Simulation summary

ScHfP2 (No. 166) / PBEsol / elastic constant C13 91.28 GPa / elastic constant C33 199.4 GPa / elastic constant C44 108.9 GPa / Poisson's ratio (Hill average) 0.241 / longitudinal speed of sound in a polycrystal 5.921 km/s / transverse speed of sound in a polycrystal 3.457 km/s
Ca8Sn3GeP8 (P1) / PET-OMat-S (machine-learned potential) / bulk modulus 39 GPa
NbMnFeGa (No. 215), lattice parameters set to VMnFeGa values / HSE06 (remark: doubtful: the cells may be in different spin or electronic states, so their differences needn't come from the stated change) / net magnetic moment 0.5 μB per atom
Hg3PbS2Se2 (No. 35) / B1WC / theoretical smallest direct gap 1.502 eV / median energy of the optical transitions 4.400 eV
ScBi3Sb2S9 (No. 156) / PBE0 / theoretical band gap 1.7 eV
Cr2ZrS4 (No. 12), FM state / HSE06 / net magnetic moment 1.1 μB per atom
Mg4SeSTe2 (No. 39) / optPBE-vdW / mean electron effective mass 0.20 electron masses
CrHfF6 (No. 139) / SevenNet-0 (machine-learned potential) (remark: without LO-TO splitting) / highest zone-center phonon frequency 626 cm⁻¹
BeZnGe2N4 (I-4) / PBEsol (remark: doubtful: it relaxed to a cell whose proportions differ from the given one's by over 8%) / volume 10 Å³ per atom
Pt2Si3 (No. 194), pressure: 12 GPa / TASK / density of states within about 0.2 eV of the Fermi level 0.203 states/eV per atom
Mg2Hg3Te5 (I-4m2) / LDA / formation energy -0.4 eV per atom
MnFe2Si (No. 221) / PBEsol (remark: not the ground state) / theoretical band gap 0.0 eV
Ag2ZnSnS4 (No. 40) / evGW0@r2SCAN / theoretical band gap 1.0 eV
LuNiIn2 (No. 63) / SG4 / density of states within about 0.2 eV of the Fermi level 0.422 states/eV per atom
Li2CdGeSe2Te2 (No. 39) / PBEsol / energy relative to the Fmm2 order 84.30 meV/atom
Ta3Nb3Pt2 (No. 25) / PET-OMat-S (machine-learned potential) / shear modulus (Hill average) 92.27 GPa / Young's modulus (Hill average) 239.9 GPa / Poisson's ratio (Hill average) 0.300 / longitudinal speed of sound in a polycrystal 4.741 km/s / transverse speed of sound in a polycrystal 2.535 km/s / elastic Debye temperature 324.6 K